## α-cristobalite SiO₂(101) slab with 4.9 single Si–OH groups per square nanometer of surface, reaction O-WF5* + MeOH → O-WF4(OMe)* + HF (co-reactant's ligand exchange; following O-H* + WF6 → O-WF5* + HF; the grafted W is bonded to one O of the surface), 1.63 nm² supercell
r2SCAN+rVV10 results
remark: not checked against measurements
ΔE_ads of the pre-reaction complex (negative when bound): -0.84 eV
reaction energy from separated reactants to separated products: -0.23 eV
ΔE (separated reactants → adsorbed products, before desorption): -0.70 eV
gaseous product desorption energy: 0.47 eV